First-principles data

Crystal  Symmetry  Case  Theory  E(ε) − E(0) [meV per atom]  Mean in-plane stress (negative in compression) [GPa]
trigonal magnesium antimonide  P-3m1  -0.5% (11-20) biaxial strain  DFT-PBEsol  0.302  -0.376